transition-state theory with Eckart tunneling on r²SCAN-D4//ωB97X-D3(BJ) predicts that the gas-phase protolysis MoOCl3 + N2H4 → MoO(NH2NH)Cl2 + HCl (remark: the same calculation in ωB97M-V missed its lab check on rates; overstated, as the saddle lies below the reactants) has a log10 rate constant (cm3 molecule-1 s-1, 100 °C, high-P limit) of -10.7, a log10 rate constant (cm3 molecule-1 s-1, 200 °C, high-P limit) of -11.7, a log10 rate constant (cm3 molecule-1 s-1, 300 °C, high-P limit) of -12.3 and a log10 rate constant (cm3 molecule-1 s-1, 400 °C, high-P limit) of -12.7.
HSE06 on r²SCAN geometries predicts that an In atom (bonded to 5 O at 2.07 to 2.26 Å) in In-Ga-O in the amorphous phase (In:Ga at. ratio 1:5) (sample 8, generated by quenching, no defect introduced) (remark: such values missed their lab check, which had only other elements; a learned potential made the glass) has a ¹¹⁵In quadrupole coupling C_Q (eQV_zz/h) of 205 MHz.
B3LYP-D4/C-PCM predicts that the second transition state in the aqueous oxidation of the Si-H bond of SiH(SiH3)2-H (a cluster model of silicon) by HO2⁻ (no further explicit waters, etchant at 1 mol/L, multistep oxidation; at this point: H-O forms, Si-H breaks and O-O breaks) has a distance between the central Si and the leaving H of 1.642 Å and an imaginary frequency (absolute value) of 702 cm-1.
DFT-HSE06 predicts that a Mo-on-Ti substitution (MoTi) in tetragonal TiSrO3 (space group I4/mcm) (M_tot = 1 μ_B at q = +1, M_tot = 2 μ_B at q = 0) (remark: the carrier changes its orbital on the way; depends on the cell's size; may include a distortion of the host itself; such barriers missed their lab check, and real ones can be far lower) has a height of the crossing point above the initial-state minimum in the configuration coordinate diagram, electron capture at q = +1 of 0.03 eV, a ΔEb for e⁻ capture (Marcus), initial charge state +1 of 0.03 eV and a Marcus hole-capture barrier, q = 0 of 1.01 eV.